{"compound": "niobium(IV) selenide (NbSe₂)", "space_group": "No. 194", "system": "silicon replacing selenium (site 2 of 2), site fraction 1/32", "method": "HSE06+D3(BJ)", "remark": "doubtful: it includes the strain energy of another functional's geometry", "energy of substitution [eV]": 2.81}
{"compound": "Ta5WRu4", "space_group": "P4/mmm", "system": "(110) surface, 6.8 Å film", "method": "r2SCAN meta-GGA", "nearest-neighbor distance averaged over all atoms [Å]": 2.657, "film thickness (nucleus to nucleus) [Å]": 4.552, "minimum distance between any two atoms [Å]": 2.563}
{"compound": "CSi₄Sn", "space_group": "No. 8", "method": "r2SCAN meta-GGA", "electronic density of states near the Fermi level (within about 0.4 eV) [states/eV per atom]": 0.116}
{"compound": "BaCu₂Si(11-20) surface", "space_group": "No. 194", "system": "thickness t = 10.3 Å", "method": "DFT (PBEsol)", "work function [eV]": 3.08}
{"compound": "LaNiBi", "space_group": "F-43m", "system": "(110) surface, 11.7 Å film", "method": "rMS-RPBEl", "E_vac − E_CBM [eV]": 3.07}
{"compound": "CHf₄N₂", "space_group": "No. 119", "system": "chlorine replacing nitrogen (site 1 of 2), site fraction 1/10", "method": "r2SCAN meta-GGA", "cell length a [Å]": 4.574, "lattice parameter c [Å]": 9.254, "average distance from the dopant site to its 6 nearest neighbors [Å]": 2.488, "volume change per atom [%]": 2.705}
{"compound": "Ni12CrGe5", "space_group": "P-62m", "system": "middle pair", "method": "PET-OMat-S (machine-learned potential)", "energy of the pair relative to the two isolated defects [eV]": -0.110}
{"compound": "Mo₃Ta₄W₄(100) surface", "space_group": "No. 12", "system": "thickness t = 14.3 Å", "method": "MGGAC", "electronic density of states near the Fermi level (within about 0.2 eV) [states/eV per atom]": 0.711}